Calculated properties

orthorhombic CdTiO2Cl2 (space group Pmm2) / MACE-MPA-0+D3(BJ) (machine-learned potential) / E_f -2.02 eV atom⁻¹
cubic NaLi2Sb (space group Fm-3m) / SCAN / E_f -0.65 eV atom⁻¹
triclinic Al3InB2N6 (space group P1) / MS2 (remark: doubtful: it includes the strain energy of another functional's geometry) / E_f -1.01 eV atom⁻¹
cubic sodium thioarsenate (space group I-43m) / revTPSS / E_f -0.82 eV atom⁻¹
trigonal HfMoCN (space group P3m1) / rSCAN (remark: doubtful: it includes the strain energy of another functional's geometry) / E_f -0.76 eV atom⁻¹
clinopyroxene CaCoSi2O6 / PBE+U / E_f -2.96 eV atom⁻¹
tetragonal Ca3AsBiO7 (space group I4mm) / PBE+D3(BJ) / E_f -1.97 eV atom⁻¹
tetragonal Sr2RuTiO6 (space group I4/m) / MACE-MPA-0 (machine-learned potential) / E_f -2.62 eV atom⁻¹
orthorhombic Hf2TiC3 (space group Immm) / LAK (remark: doubtful: it includes the strain energy of another functional's geometry) / E_f -0.98 eV atom⁻¹
monoclinic SnGe3Si2N8 (space group Pm) / r2SCAN / E_f -0.41 eV atom⁻¹
In3GaP3Bi (space group Pmm2) / PET-MAD-S 1.6 (machine-learned potential) / E_f -0.25 eV atom⁻¹
cubic AsCu3 (space group Pm-3m) / LDA+SOC / E_f 0.04 eV atom⁻¹ [observed: AsCu3 (phase not stated): formation enthalpy = -2.8 kcal/mol (298 K)]